SCAN gives Pb substituting for Sn (7-fold site) in Pt3Sn4 [R-3m] (25% Pb) a DOS near EF (about ±0.4 eV) of 0.322 states/eV per atom.